According to DFT-r2SCAN, an In atom (bonded to 5 O; 3.94 Å from the defect) at an O vacancy holding one H (charge +1; as H on metal; the missing O was bonded to 2 In, 1 Ga and 1 Zn; nearest metals Ga at 2.0 Å, In at 2.3 Å, Zn at 2.3 Å, In at 2.4 Å and Zn at 3.3 Å) in amorphous InGaZnO4 (remark: not checked against measurements; a learned potential made the glass; without the cell's charged background, about 0.2 eV higher per unit of positive charge; with the core hole its sign may differ) has an initial-state In 1s core-level binding energy shift relative to the In average in the defect-free film of -0.15 eV and an initial-state indium 1s core-electron binding energy minus that of the same atom without the defect of 0.03 eV.
At the DFT-r2SCAN level, an In atom (bonded to 5 O; 3.02 Å from the defect) at an O vacancy holding two H (charge 0; as two H on metals; the missing O was bonded to 4 In; nearest metals In at 2.0 Å, In at 2.1 Å, In at 2.9 Å, In at 3.2 Å and In at 3.6 Å) in non-crystalline In2O3 (remark: not checked against measurements; a learned potential made the glass; the structure isn't a minimum in HSE06; with the core hole its sign may differ) shows an initial-state In 1s core-level binding energy shift relative to the In average in the defect-free film of 0.22 eV and an initial-state indium 1s core-electron binding energy minus that of the same atom without the defect of 0.32 eV.
According to DFT-r2SCAN, an In atom (bonded to 5 O; to 6 O without the defect; 2.55 Å from the defect) at interstitial H (charge -1; as a hydroxyl; nearest metals In at 2.6 Å, In at 2.6 Å, Ga at 2.6 Å, In at 3.0 Å and In at 3.1 Å) in amorphous In-Ga-Zn oxide (In:Ga:Zn = 2:1:1) (remark: not checked against measurements; a learned potential made the glass; it may ionize in a larger cell; metals trap two of the electrons, and in HSE06 such forms are almost never as stable as charge +1; includes a lasting rearrangement of the glass; without the cell's charged background, about 0.2 eV higher per unit of positive charge; with the core hole its sign may differ) has an initial-state In 1s core-level binding energy shift relative to the In average in the defect-free film of 0.35 eV and an initial-state indium 1s core-electron binding energy minus that of the same atom without the defect of 0.08 eV.